First-principles data

r2SCAN gives La2MgAg3Sn4 (space group P-4m2) an Im ε_inter at ħω = 0.5 eV of 32, an Im ε_inter at ħω = 0.75 eV of 21, an Im ε_inter at ħω = 1 eV of 22, an Im ε_inter at ħω = 1.25 eV of 24, an Im ε_inter at ħω = 1.5 eV of 26 and an Im ε_inter at ħω = 2 eV of 20. r2SCAN gives UHO (space group F-43m) an Im ε_inter at ħω = 3 eV of 2.0 and an Im ε_inter at ħω = 5 eV of 3.5. r2SCAN gives ZrTaPd₄ (space group Cmmm) an Im ε_inter at ħω = 0.5 eV of 32, an Im ε_inter at ħω = 0.75 eV of 25, an Im ε_inter at ħω = 1 eV of 18, an Im ε_inter at ħω = 1.25 eV of 12, an Im ε_inter at ħω = 1.5 eV of 9.3 and an Im ε_inter at ħω = 2 eV of 11. r2SCAN gives Nb4Re (space group R-3m) an Im ε_inter at ħω = 0.5 eV of 106, an Im ε_inter at ħω = 0.75 eV of 74, an Im ε_inter at ħω = 1 eV of 44, an Im ε_inter at ħω = 1.25 eV of 31, an Im ε_inter at ħω = 1.5 eV of 28 and an Im ε_inter at ħω = 2 eV of 24. r2SCAN predicts that Yb₂Cd(BO₃)₂ (space group C2/m) has an Im ε_inter at ħω = 0.5 eV of 8.1, an Im ε_inter at ħω = 0.75 eV of 2.4, an Im ε_inter at ħω = 1 eV of 1.4, an Im ε_inter at ħω = 1.25 eV of 2.1, an Im ε_inter at ħω = 1.5 eV of 2.8 and an Im ε_inter at ħω = 2 eV of 1.1. r2SCAN gives Mg₄Sn₅ (space group I4/mmm) an Im ε_inter at ħω = 3 eV of 9.1 and an Im ε_inter at ħω = 5 eV of 1.8. r2SCAN gives ordered TiGe₀.₂₅Si₀.₇₅ (space group P2₁/m) an Im ε_inter at ħω = 3 eV of 12 and an Im ε_inter at ħω = 5 eV of 12. r2SCAN gives YCo₂P₂ (space group P4/nmm) an Im ε_inter at ħω = 0.5 eV of 41, an Im ε_inter at ħω = 0.75 eV of 29, an Im ε_inter at ħω = 1 eV of 19, an Im ε_inter at ħω = 1.25 eV of 18, an Im ε_inter at ħω = 1.5 eV of 17 and an Im ε_inter at ħω = 2 eV of 15.